Crystal, Symmetry, System, Theory, Result
Ta2Nb2CN, #156, (11-20) in-plane biaxial strain of -2%, PBEsol, "density of states within about 0.2 eV of the Fermi level 0.361 states/eV per atom; energy relative to the unstrained cell 18.30 meV/atom; mean in-plane stress, positive in tension -11.27 GPa"
Cs2TaBiO6, #225, -, PBEsol, density of states within about 0.2 eV of the Fermi level 0.563 states/eV per atom
Rh4Pt, #87, -, r2SCAN, density of states within about 0.2 eV of the Fermi level 1.385 states/eV per atom
PdCuGa2, #225, -, PBEsol, density of states within about 0.2 eV of the Fermi level 0.224 states/eV per atom; mean Fermi velocity 11.29 10⁵ m/s; elastic constant C11 138.6 GPa; elastic constant C12 138.8 GPa; elastic constant C44 42.31 GPa
TaNbMo3, #160, -, OFR2, density of states within about 0.2 eV of the Fermi level 0.523 states/eV per atom
Sc2S, #164, +1.2% [1-100] uniaxial strain, r2SCAN, "density of states within about 0.2 eV of the Fermi level 1.004 states/eV per atom; mean Fermi velocity 2.407 10⁵ m/s; energy relative to the unstrained cell 1.006 meV/atom; uniaxial stress, positive in tension 1.232 GPa"
BaRh3B2, P6/mmm, -1% biaxial strain in the (0001) plane, PBEsol+SOC, density of states within about 0.2 eV of the Fermi level 0.346 states/eV per atom
Ca4ZnAl, #123, -, LDA, density of states within about 0.2 eV of the Fermi level 0.759 states/eV per atom
RuIrNiAl3, P3m1, on the lattice of RuCoNiAl3, LDA, density of states within about 0.2 eV of the Fermi level 0.400 states/eV per atom
V4C3, C2/m, -, vdW-DF3-opt1, density of states within about 0.2 eV of the Fermi level 0.569 states/eV per atom; energy relative to the Cmmm structure 35.50 meV/atom
ZrIr2Zn, Fm-3m, -, optB88-vdW, density of states within about 0.2 eV of the Fermi level 0.169 states/eV per atom; mean Fermi velocity 4.260 10⁵ m/s
Ru7Rh, #187, -, HSEsol+SOC, density of states within about 0.2 eV of the Fermi level 0.636 states/eV per atom
HfV5, #164, with the lattice vectors of NbV5, BEEF-vdW, density of states within about 0.2 eV of the Fermi level 1.646 states/eV per atom
CaSb2, #11, -, MS0, density of states within about 0.2 eV of the Fermi level 0.273 states/eV per atom
W2IrNi, Pmm2, -3% uniaxial strain along [100], r2SCAN+SOC, "density of states within about 0.2 eV of the Fermi level 0.628 states/eV per atom; mean Fermi velocity 4.175 10⁵ m/s; energy relative to the unstrained cell 21.20 meV/atom; uniaxial stress, positive in tension -16.67 GPa"
PtAg2Cu3, P2/m, -, PBEsol, density of states within about 0.2 eV of the Fermi level 0.319 states/eV per atom; shear modulus (Hill average) 51.85 GPa; Young's modulus (Hill average) 140.8 GPa; Poisson's ratio (Hill average) 0.358; longitudinal speed of sound in a polycrystal 4.396 km/s; transverse speed of sound in a polycrystal 2.068 km/s
La3AuGa2, #123, (001) in-plane biaxial strain of -0.75%, WC, density of states within about 0.2 eV of the Fermi level 0.995 states/eV per atom
ordered Hf0.5Ti0.5SeTe, #10, -, rVV10+SOC, density of states within about 0.2 eV of the Fermi level 0.317 states/eV per atom
Mg3Pt2Au, #123, (110) in-plane biaxial strain of -0.75%, SCAN, density of states within about 0.2 eV of the Fermi level 0.218 states/eV per atom
CaMgLa2, Fm-3m, -, MS-PBEl, density of states within about 0.2 eV of the Fermi level 0.917 states/eV per atom; mean Fermi velocity 3.741 10⁵ m/s
ScGa2, Cmcm, -, PBEsol, density of states within about 0.2 eV of the Fermi level 0.550 states/eV per atom
WRuCu2, #119, -, HSE12s, density of states within about 0.2 eV of the Fermi level 0.324 states/eV per atom; mean Fermi velocity 3.932 10⁵ m/s
InAg2Bi, #59, -, PBEsol, density of states within about 0.2 eV of the Fermi level 0.361 states/eV per atom
Fe2Zn3, #164, -, LDA (VWN), density of states within about 0.2 eV of the Fermi level 0.794 states/eV per atom; spin polarisation near the Fermi level -42.04 %; largest spin moment on one atom 2.036 μB